Simulation summary

[r²SCAN+rVV10] bare Ir(111), loss peak (mostly the symmetric C-H stretch of CH3 bonded to Ir) in the infrared difference spectrum (after less before, reacting groups only, field normal to the surface, 20 cm-1 line width) of the step Me* + H* → CH4 (earlier: CH4 dissociates at a bond to H), 1.0 nm² cell (remark: such values missed their lab check in r2SCAN+rVV10; the product may have lower forms): harmonic frequency = 3002 cm^-1
[HSE06 (relaxed in HSE06)] F on O's site in amorphous Ga-Zn oxide (Ga:Zn = 1:5) (remark: a learned potential made the glass; not checked against measurements): standard deviation over sites of the Fermi level, counted upwards from the conduction band minimum, at which the ion takes two electrons and parts into a neutral O vacancy and a distant ion (charge +1) = 0.20 eV
[PW6B95-D3(BJ)//ωB97X-D3(BJ)] intermediate of the gas-phase ligand exchange Rh(hfac)(CO)2 + BH3 → RhH(CO)2 + BH2OC(CF3)(CHC(CF3)(O)), singlet, with both the old and the new bonds; hfac: hexafluoroacetylacetonate (remark: not checked against measurements): relative enthalpy ΔH at 298 K (isolated reactants taken as zero) = -63.9 kJ mol⁻¹
[HSE06] nitrogen on the oxygen site with added hydrogen near the interface of a-Al2O3 on a-InGa3Zn2O8, 2.5 Å from interface 1 on the amorphous InGa3Zn2O8 side (remark: one site in one model; a metastable level; the glass itself may hold the carrier; the passivant doesn't stay bonded at the defect; includes a wider rearrangement of the stack; an unsure charge correction; this method missed its lab check): Fermi level above the amorphous InGa3Zn2O8 VBM at which charge states +6 and +5 have equal formation energy = 2.15 eV, Fermi level above the amorphous InGa3Zn2O8 VBM at which charge states +5 and +4 have equal formation energy = 2.15 eV, Fermi level above the amorphous InGa3Zn2O8 VBM at which charge states +4 and +3 have equal formation energy = 2.47 eV, Fermi level above the amorphous InGa3Zn2O8 VBM at which charge states +3 and +2 have equal formation energy = 2.47 eV, Fermi level above the amorphous InGa3Zn2O8 VBM at which charge states +2 and +1 have equal formation energy = 2.55 eV
[r²SCAN-D4//ωB97X-D3(BJ)] BCl2 + GeH3Cl abstraction channel of the gas-phase BCl3 + GeH3 reaction (remark: the same calculation in ωB97M-V missed its lab check on activation energies; the saddle lies below the separated products): 298 K activation enthalpy for the doublet channel measured from the separated-reactant asymptote = 73.9 kJ mol⁻¹
[r2SCAN] a-InGaO (In:Ga = 2:1), Ga atom (bonded to 4 O; 2.88 Å from the defect) at an O vacancy (charge +2; the missing O was bonded to 2 In and 1 Ga; nearest metals In at 2.2 Å, In at 2.2 Å, Ga at 2.9 Å, In at 3.1 Å and Ga at 3.2 Å) (remark: not checked against measurements; a learned potential made the glass; without the cell's charged background, about 0.2 eV higher per unit of positive charge; with the core hole its sign may differ): Ga 1s BE shift (initial state only) vs. mean Ga BE of the defect-free film = 0.29 eV, initial-state gallium 1s core-electron binding energy minus that of the same atom without the defect = 0.18 eV
[r²SCAN with a full core hole] amorphous InGaZnO4 generated with a cooling rate of 3 K/ps, O atom (neighbours Ga at 1.87 Å (which has 4 O), Ga at 1.88 Å (4 O), In at 2.21 Å (5 O)), defect-free quenched configuration #6, spectral broadening 1 eV, measured ZnO peak used as the energy calibration standard (remark: such values missed their lab check; a learned potential made the glass): oxygen K-edge XAS onset (0.25 Mb cross-section threshold) = 532.25 eV, spectral centroid E_c of the oxygen K-edge absorption in the range 528 to 548 eV = 538.54 eV, oxygen K-edge absorption peak energy (1st of 2 peaks) = 533.8 eV, O K-edge XAS peak position (peak 2 of 2) = 538.7 eV
[ωB97M-V/SMD//B3LYP-D4] Si–C bond cleavage in the low-k organosilicate cluster model Si(OSiH3)2(OH)–CH3 by two HF molecules in aqueous solution, 1 M pre-complexed etchant, +3 explicit H2O, associative route (remark: this method missed its lab check): electronic energy of the reactant complex relative to the isolated reactants = -32.3 kJ mol⁻¹, relative electronic energy of TS1 (Si–F formation and H transfer, separated reactants set to zero) = -1.4 kJ mol⁻¹, ΔE_el(separated reactants → intermediate adduct) = -16.4 kJ mol⁻¹, electronic energy of TS2 (Si–C bond cleavage and 2 H transfers) relative to separated reactants = 99.2 kJ mol⁻¹, E_elec(PC) rel. to isolated reactants = -135.6 kJ mol⁻¹
[r²SCAN on HSE06 geometries] ZrSiO4 (I41/amd), F on O's site next to La on Zr's site, charge +1, spin 1/2, about C1 symmetry, nucleus: Zr with 8 O at 2.05 to 2.31 Å, 2.11 Å from the atom with the most spin (remark: the defect's images may have set the spin's place): quadrupolar coupling constant of ⁹¹Zr = -26.5 MHz, local spin population from Voronoi analysis = -0.012 electrons
[DD-PBE0 on HSE06 geometries] zinc-blende Si0.5Ge0.5, Nb-for-Si substitution (NbSi), an ordered alloy, charge -1, spin 1, about Td symmetry, nucleus: Nb with 4 Ge at 2.53 Å, part of the defect and with the most spin (remark: transition-metal guests' couplings missed their lab check; the orbital term is left out, and may be large): anisotropic hyperfine constant b of ⁹³Nb (A∥ = a + 2b) = 0.00 MHz
[RPBE//r²SCAN+rVV10] initially bare α-MoO3(010), after replacing 7.0 O per nm² by S, reaction O(surface) + H2S(g) → S(surface) + H2O(g), 1.29 nm² cell (remark: not checked against measurements; the slab may be too thin): mean ΔE_rxn from zero up to this coverage = 0.09 eV, mean differential reaction energy over the coverage step from 5.4 per nm² to this coverage = 0.12 eV
[ωB97M-V//r²SCAN+rVV10] octafluorocyclobutane adsorbed on hydroxylated bixbyite In2O3(111), with 3.4 bridging OH per nm², coverage 0.56 per nm², intact (remark: not checked against measurements): electronic adsorption energy ΔE_ads, exothermic negative = -0.54 eV